First-principles data

compound	space group	theory	birefringence at 589 nm (if below the direct band gap)	refractive index n at 589 nm (below the direct band gap)
cubic Ba2HfSnO6	Fm-3m	r²SCAN with independent particles and HSE06's gap, at 589 nm	0.000	2.02